Simulation summary

crystal & symmetry & case & method & remark & result \\
\hline
V2W7 & P-3m1 & (10-10) surface, 15.2 Å film & DFT-HSE06 & - & DOS near E$_{F}$ (about ±0.2 eV) 0.406 states/eV per atom \\
platinum sulfide (Pt$_{2}$S$_{3}$) & R$\bar{3}$m & neutral S monovacancy (site 2 of 3), supercell size: 30 atoms & rVV10 & - & DOS near E$_{F}$ (about ±0.4 eV) 0.362 states/eV per atom \\
MgSc$_{2}$Hf intermetallic & R$\bar{3}$m & (11$\bar{2}$0) surface plane, 11.1 Å slab & PET-OMat-S (machine-learned potential) & - & surface energy 1.20 J m-2 \\
AuCuNi3Sn2 & P1 & - & DFT-r2SCAN & - & DOS near E$_{F}$ (about ±0.4 eV) 0.634 states/eV per atom \\
osmium boride (Os$_{2}$B$_{3}$) & P6$_{3}$/mmc & Os-site Ag, substitution level 1/16 & DFT-HSE06 & doubtful & substitution energy 4.41 eV \\
Sn2PtS4Se2 & - & neutral Se vacancy (next to 1 Pt and 2 Sn) in a sheet, 27-atom cell, from the pure elements & DFT-HSE06 & - & defect formation enthalpy ΔH$_{f}$ 1.42 eV \\
scandium palladium aluminum silicide (Sc$_{3}$PdAl$_{3}$Si$_{2}$) & P$\bar{6}$2m & (10$\bar{1}$0) surface plane, 22.8 Å slab & WC & - & DOS near E$_{F}$ (about ±0.2 eV) 0.387 states/eV per atom \\
scandium aluminum nitride (Sc$_{6}$AlN$_{7}$) & C2/m & (001) surface plane, 13.8 Å slab & DFT-PBEsol & - & surface energy 1.99 J m-2 \\
Ca$_{2}$OS$_{5}$Ti$_{2}$ & Fmm2 & - & DFT-r2SCAN & - & ΔH$_{f}$ -1.99 eV per atom \\
lead cadmium tin sulfide (PbCdSn$_{2}$S$_{4}$) & Pm & neutral Sn monovacancy (3-fold site), supercell size: 32 atoms & LAK & - & theoretical largest energy gap near the Fermi level 0.727 eV; theoretical E$_{gap}$ (HOMO-LUMO) 0.727 eV \\
rhenium cobalt silicide (ReCoSi) & P$\bar{6}$2m & - & SCAN+rVV10 & doubtful: it includes the strain energy of another functional's geometry & ΔH$_{f}$ -0.28 eV per atom \\
lead zinc tin sulfide (Pb$_{3}$Zn$_{2}$Sn$_{3}$S$_{8}$) & Cm & - & DFT-PBEsol & - & D$_{calc}$ 6.143 g/cc; average nearest-neighbor distance ⟨d$_{NN}$⟩ 2.519 Å; lattice constant a 30.59 Å; b 3.947 Å; length of lattice vector c 6.178 Å; β (conventional cell) 98.30 ° \\
tantalum niobium germanide (TaNbGe) & Pnma & (001) surface plane, 12.7 Å slab & DFT-HSE06 & - & work function Φ 4.21 eV \\
PdAl4Si & I41/amd & (110) surface, 6.3 Å film & r²SCAN+SOC & doubtful: it includes the strain energy of another functional's geometry & surface energy 1.15 J m-2 \\
barium zinc germanide (Ba$_{3}$Zn$_{4}$Ge$_{2}$) & C2/m & neutral Ba monovacancy (site 2 of 2), vs. pure elements, 27 atoms/cell & DFT-r2SCAN & - & defect formation enthalpy ΔH$_{f}$ 2.82 eV \\
C$_{2}$Mo$_{3}$N$_{2}$Zr & C2/m & (010) surface plane, 4.4 Å slab & PET-OMat-S (machine-learned potential) & - & surface energy 2.36 J m-2 \\
In$_{6}$PSb$_{5}$ & C2 & (100) surface plane, 6.8 Å slab & MS-PBEl & - & conduction band minimum below the vacuum level 4.31 eV \\
AsSb$_{3}$Te$_{3}$ & C2/m & neutral Li interstitial, vs. pure elements, 42 atoms/cell & BEEF-vdW & doubtful: it includes the strain energy of another functional's geometry & defect formation enthalpy ΔH$_{f}$ -0.43 eV \\
Zr$_{4}$Bi$_{3}$ intermetallic & I$\bar{4}$3d & neutral Zr monovacancy, 28-site supercell, μ_Zr at the Zr-rich limit & r²SCAN+SOC & doubtful: it includes the strain energy of another functional's geometry & defect formation enthalpy ΔH$_{f}$ 0.51 eV \\
BrH$_{4}$P & P4/nmm & neutral Br monovacancy, vs. pure elements, 48 atoms/cell & SCAN+rVV10 & doubtful: it includes the strain energy of another functional's geometry & defect formation enthalpy ΔH$_{f}$ 4.15 eV \\
zirconium iron germanide (ZrFe$_{3}$Ge$_{2}$) & P6$_{3}$/mmc & neutral Fe self-interstitial, supercell size: 36 atoms & DFT-r2SCAN & - & DOS near E$_{F}$ (about ±0.4 eV) 0.629 states/eV per atom; spin polarization around the Fermi energy -13.36 %; net spin magnetisation per cell 39.34 Bohr magnetons; maximum local spin moment 2.834 Bohr magnetons \\
Ti$_{2}$NbPd intermetallic & P4/mmm & (110) surface plane, 4.5 Å slab & SOGGA & - & work function Φ 4.21 eV \\
RuPt2O6 & P-31m & - & r²SCAN+rVV10+SOC & - & DOS near E$_{F}$ (about ±0.4 eV) 0.307 states/eV per atom; maximum local spin moment 1.411 Bohr magnetons; largest magnitude of the atomic orbital moment μ$_{L}$ 0.065 Bohr magnetons \\
niobium selenide (Nb$_{2}$Se$_{9}$) & C2/c & neutral Se monovacancy (site 5 of 5), 44-site supercell, μ_Se at the Se-rich limit & PET-OMAD-S+D3(BJ) (machine-learned potential) & - & defect formation enthalpy ΔH$_{f}$ 0.84 eV \\